Simulation summary

compound & space group & system & theory & remark & result & experiment \\
\hline
YIn$_2$BN$_4$ & Cm & pressure: 6 GPa & DFT-PBEsol & doubtful & hole effective mass (harmonic mean over directions) 0.844 m₀ & - \\
Sr$_2$TiPbO$_6$ & P4/mmm & - & DFT-PBEsol & doubtful & hole effective mass (harmonic mean over directions) 0.526 m₀ & - \\
LaLi2InO4 & C2/m & at 10 GPa & DFT-PBE & - & hole effective mass (harmonic mean over directions) 0.956 m₀ & - \\
TlI & - & two-dimensional (2D) nanosheet, biaxial strain ε$_∥$ = +2% & DFT (LDA) & - & hole effective mass (harmonic mean over directions) 0.282 m₀; E$_{strain}$ 5.179 meV per atom; mean in-plane 2D stress (positive = tensile) 0.696 N/m & - \\
KLiTaNbO$_6$ & R3 & - & DFT-PBEsol & doubtful & hole effective mass (harmonic mean over directions) 1.993 m₀ & - \\
SrPbTi$_2$O$_6$ & P4/mmm & cell parameters taken from SrPbSn$_2$O$_6$ & DFT-PBEsol & doubtful & hole effective mass (harmonic mean over directions) 1.621 m₀ & - \\
hexagonal YPO$_4$ & P6$_2$22 & - & DFT-PBEsol & - & hole effective mass (harmonic mean over directions) 3.125 m₀ & - \\
InBN$_2$ & Pmn2$_1$ & - & DFT (LDA) & - & hole effective mass (harmonic mean over directions) 0.735 m₀ & - \\
TiSiO$_4$ & Cmmm & - & WC & - & hole effective mass (harmonic mean over directions) 1.729 m₀ & - \\
LaSc$_2$S$_4$I & P4/mmm & - & DFT-PBEsol & - & hole effective mass (harmonic mean over directions) 0.609 m₀; Hill shear modulus 14.51 GPa; VRH Young's modulus 39.97 GPa; elastic modulus C$_{11}$ 88.82 GPa; elastic modulus C$_{12}$ 56.06 GPa & - \\
Ga$_3$PAs$_2$ & Cm & - & GLLB-SC & - & hole effective mass (harmonic mean over directions) 0.155 m₀ & - \\
trigonal Se & P3121 & -1% uniaxial strain along [11-20] & r²SCAN+D3(BJ) & doubtful & hole effective mass (harmonic mean over directions) 0.384 m₀ & unstrained Se (trigonal, P3121): hole mass 1.4 m_e (density-of-states) \\
Na3VO4 & I-42m & - & DFT-PBE & doubtful & hole effective mass (harmonic mean over directions) 7.029 m₀ & - \\
ordered Ga$_{0.5}$Al$_{0.5}$Sb & P3m1 & - & r²SCAN+D3(BJ) & - & hole effective mass (harmonic mean over directions) 0.120 m₀ & - \\
anatase HfO2 & I41/amd & at 9 GPa & DFT-PBEsol & doubtful & hole effective mass (harmonic mean over directions) 0.978 m₀ & - \\
In$_4$Ga$_4$S$_3$Se$_5$ & P3m1 & shear strain of +2.25% between the [1-100] and [0001] directions & r²SCAN+D3(BJ) & doubtful & hole effective mass (harmonic mean over directions) 0.324 m₀ & - \\
ordered Zn$_{0.75}$Hg$_{0.25}$Se & Pm & -1.5% (010) biaxial strain & DFT-PBEsol & - & hole effective mass (harmonic mean over directions) 0.153 m₀; E$_{strain}$ 3.552 meV per atom; mean in-plane stress σ$_∥$ (positive = tensile) -1.497 GPa & - \\
β-GaN & - & pressure: 3 GPa & WC & - & hole effective mass (harmonic mean over directions) 0.364 m₀ & GaN (wurtzite, P63mc) at ambient pressure: hole mass 0.8 m_e \\
PbGeSiO$_6$ & P2 & cell parameters taken from SnGeSiO$_6$ & DFT-PBE & doubtful & hole effective mass (harmonic mean over directions) 3.920 m₀ & - \\
Ga$_3$LuO$_6$ & Cm & - & DFT-PBE & doubtful & hole effective mass (harmonic mean over directions) 1.505 m₀ & - \\
fergusonite YNbO$_4$ & - & ε_[001] = +0.75%, uniaxial & DFT-PBEsol & - & hole effective mass (harmonic mean over directions) 1.752 m₀; E$_{strain}$ 0.461 meV per atom; tension-positive uniaxial stress 1.692 GPa & - \\
Pb$_2$ScNbO$_6$ & P4/mmm & - & DFT-r2SCAN & doubtful & hole effective mass (harmonic mean over directions) 0.499 m₀ & - \\
W2Mo2STe7 & Pm & +2% uniaxial strain along [100] & DFT (LDA) & - & hole effective mass (harmonic mean over directions) 2.072 m₀ & - \\
WMoS$_3$Se & Cm & -1.5% (100) biaxial strain & DFT (LDA) & - & hole effective mass (harmonic mean over directions) 0.799 m₀ & - \\
matlockite-type BaFBr & P4/nmm & - & PBEsol+D3 & - & hole effective mass (harmonic mean over directions) 1.035 m₀ & - \\
AlNa3CSe & Ima2 & - & DFT-PBEsol & - & hole effective mass (harmonic mean over directions) 1.645 m₀ & - \\
ordered Sc$_{0.6}$Al$_{0.4}$N & R-3m & shear strain of +1.5% between the [1-100] and [0001] directions & DFT-PBEsol & - & hole effective mass (harmonic mean over directions) 0.442 m₀; E$_{strain}$ 1.027 meV per atom; τ 2.189 GPa & - \\
Mg$_3$Zn$_3$S$_5$Se & P3m1 & - & DFT-r2SCAN & - & hole effective mass (harmonic mean over directions) 0.483 m₀ & - \\
ordered In$_{0.75}$Al$_{0.25}$N & Pm & +1.5% (001) biaxial strain & DFT-PBEsol & - & hole effective mass (harmonic mean over directions) 0.157 m₀; E$_{strain}$ 4.825 meV per atom; mean in-plane stress σ$_∥$ (positive = tensile) 3.753 GPa & - \\
macedonite (PbTiO$_3$) & - & ε_[001] = -1.5%, uniaxial & DFT-PBE & doubtful: it relaxed to a cell whose proportions differ from the given one's by over 8% & hole effective mass (harmonic mean over directions) 0.573 m₀; E$_{strain}$ 0.302 meV per atom; tension-positive uniaxial stress -0.447 GPa & - \\
YLuSi$_2$O$_7$ & C2 & ε_[001] = -1.6%, uniaxial & TPSS & - & hole effective mass (harmonic mean over directions) 2.267 m₀; E$_{strain}$ 2.222 meV per atom; tension-positive uniaxial stress -1.986 GPa & - \\
ZrCl$_4$ & P2/c & ε_[010] = -4.5%, uniaxial & DFT (LDA) & doubtful & hole effective mass (harmonic mean over directions) 1.607 m₀ & - \\